Simulation summary

With HSE06 ΔSCF on r2SCAN+rVV10 geometries, we obtain for a surface O atom (bonded to 6 La; 3.2 Å below the surface's top heavy atom; one of 2 alike) of hydroxylated hexagonal La2O3(0001), with 10.0 OH per nm² (remark: its lab check passed, but had no case like this; one of several forms of this termination; the surface is metastable, as it has a lower form; the substrate's O line converged slowly; a little less sure, as it converged slowly) an O 1s binding energy shift relative to the substrate peak of -0.27 eV. Calculations on an O atom (neighbours Ga at 1.86 Å (which has 4 O), Zn at 1.91 Å (4 O), Zn at 2.10 Å (5 O), Ga at 2.29 Å (5 O); 2.37 Å from the defect) at an O vacancy (charge +2; the missing O was bonded to 2 In, 1 Ga and 1 Zn; nearest metals Ga at 2.2 Å, Zn at 2.4 Å, In at 2.4 Å, In at 3.0 Å and Zn at 3.4 Å) in amorphous InGaZnO4 with LAK ΔSCF on r2SCAN geometries (remark: not checked against measurements; a learned potential made the glass; without the cell's charged background, about 0.2 eV higher per unit of positive charge) yield a XPS chemical shift ΔE_b of the O 1s level relative to its mean in the defect-free film of 0.26 eV. Calculations on an O atom (bonded to C, and to Ta of the surface; accepting an H bond from O) of intact adsorbed acetylacetone (enol) on clean, distorted cubic TaN(100) surface (coverage 0.65 per nm²) with r2SCAN ΔSCF on r2SCAN+rVV10 geometries (remark: not checked against measurements; the thin slab distorts; the surface is metastable, as it has a lower form; the slab is probably too thin, so it may be 0.4 eV off; at best metastable, as a reacted form is lower) yield a core-level O 1s binding-energy shift (relative to O bonded to C in gaseous Hacac, after adding the adsorbate-free surface's work function) of -2.13 eV, an initial-state part of the O 1s shift (relative to O bonded to C in gaseous Hacac, after adding the adsorbate-free surface's work function) of 0.27 eV and a final-state (screening) part of the O 1s shift (relative to O bonded to C in gaseous Hacac, after adding the adsorbate-free surface's work function) of -2.40 eV. With r2SCAN ΔSCF on HSE06 geometries, we obtain for an O atom (bonded to 2 Al at 1.79 to 1.86 Å and 1 Zr at 2.06 Å; 2.9 Å from the defect's centre; 1.0 Å into the amorphous Al2O3 from the interface) at interstitial H (charge +1; at the interface) in a stack of a-ZrO2 on a-Al2O3 (remark: atoms' shifts narrowly missed their lab check; one small model of the interface) a change in the same atom's O 1s binding energy on introducing the defect of 0.20 eV.